Computed values

Compound	Space group	System	Functional	Result
Al2BeGe2O8	I4_1/acd, tetragonal	-	HSE06	theoretical Eg 5.6 eV
TaMoO4	P-421m	-	HSE06	net spin moment 0.0 μB per atom
CdTi8B14Sb	Pmn2_1, orthorhombic	-	r2SCAN	shear modulus G 163 GPa; Young's modulus E 384 GPa
GdCuHg6Zn8Se8S8	Cm	-	r²SCAN+rVV10	ρ 6.22 g cm⁻³; energy above the lowest-energy combination of other phases 107 meV/atom; cohesive energy (E_coh) 2.93 eV/atom
Au3La4Ge	Pmm2, orthorhombic	-	r2SCAN	theoretical Eg 0.0 eV
AlRuTi2	Fm-3m, cubic	-	r2SCAN	net spin moment 0.0 μB per atom
Ni23RuO24	C2/m	-	r²SCAN+U	bulk elastic modulus 214 GPa
Mn3Pt4Al	P4/mmm	-	r2SCAN	formation energy from the elements -0.8 eV/atom
TiGeSi	Cmcm, orthorhombic	-	r2SCAN	formation energy from the elements -0.4 eV/atom
Y3O3SeCl	R-3m, rhombohedral	-	vdW-DF-cx	net spin moment 0.0 μB per atom
Ti2Mo2Mn	R-3m	compare: elements	LDA	V0 (LDA) 13.98 Å3/atom; E_f (LDA) -0.184 eV/atom; largest magnetic moment on any atom from DFT-LDA 0.00 μ_B
Cu2BiSbS4	Pmn2_1, orthorhombic	-	the RPA on parting layers (on PBEsol's orbitals, with r²SCAN+D4's spacing and relaxation)	ACFDT-RPA exfoliation energy E_exf 57.6 meV Å⁻²
Mg2PN3	P4_2/mnm, tetragonal	-	r2SCAN	shear modulus G 71 GPa; Young's modulus E 183 GPa
Hf3ScN	Pmn2_1, orthorhombic	(211) surface plane	r2SCAN	surface energy σ 1.9 J/m^2
La2PbTeO8	P-1, triclinic	-	r2SCAN	theoretical Eg 2.0 eV
Be3Cu2Ni4Si3	P2_1, monoclinic	-	r2SCAN	net spin moment 0.0 μB per atom